Calculated properties

At the HSE06 on r²SCAN+rVV10 geometries level, Pbca-HfO2 (antipolar orthorhombic polymorph) (+3% biaxial strain relative to the polar phase's (001) plane, lowest-energy orientation for this phase) (remark: not checked against measurements) shows a calculated band gap of 5.85 eV. At the ωB97M(2) with measured sublimation enthalpies level, the reaction RhF6(g) + 3/2 N2H4(g) → Rh(s) + 3/2 N2(g) + 6 HF(g) (remark: the same calculation in ωB97M-V missed its lab check) shows a reaction enthalpy at 298 K of -11.15 eV. At the PW6B95-D3(BJ)//ωB97X-D3(BJ) level, the gas-phase reaction Zr(N(CH3)2)4 + SiH3NHSiH3 → Zr(N(SiH3)2)(N(CH3)2)3 + HN(CH3)2 (second reactant: a molecular model of an imide bridge; surface modeled: silicon nitride) (remark: not checked against measurements) shows an activation enthalpy at 298 K (from separated reactants, singlet path) of -13.1 kJ/mol. According to transition-state theory on ωB97M-V//r²SCAN+rVV10, (cyclopentadienyl)trimethoxohafnium adsorbed on AlN(0001) with every outermost Al atom capped, 75% by NH2 and 25% by NH3 (1.00 nm² supercell) (remark: not checked against measurements; the polar slab has an unscreened field) has a log10 of the rate constant of molecular desorption in s⁻¹ (150 °C) of 11.3. According to rev-vdW-DF2//r²SCAN+rVV10, the reaction SiH3* + H* → SiH2* + H2(g) (elimination from an adsorbed fragment; the group's H leaves with the other site's H) at two bonded surface atoms (Ge-SiH3 and Ge-H) on otherwise H-covered Si(110) (1.25 nm² cell) (remark: not checked against measurements; the path's product lies well above the lowest) has a reaction energy (to the separated products) of 1.65 eV, a reaction energy (to the adsorbed products, before desorption) of 1.59 eV and a desorption energy of the gaseous product of 0.06 eV. According to RPBE//r²SCAN+rVV10, the reaction YCl* + 2 F* → Y vacancy + YF2Cl(g) at a top Y atom (originally bonded to 8 F) on YF3(010) (1.66 nm² surface cell) (remark: not checked against measurements) has a desorption energy of the etch product of 3.26 eV. According to PBE0-D3(BJ)//ωB97X-D3(BJ), the gas-phase dissociative ionization e⁻ + Si(OEt)2 → Si(OEt) + OEt⁺ (rearranged) + 2 e⁻ (remark: not checked against measurements) has a thermochemical threshold energy at 0 K of 10.90 eV. At the rev-vdW-DF2 level, Bi_Sn defect in a free-standing 1T-SnS2 monolayer (remark: not checked against measurements) shows a formation energy when neutral (from solid Bi and α-Sn) of 1.31 eV.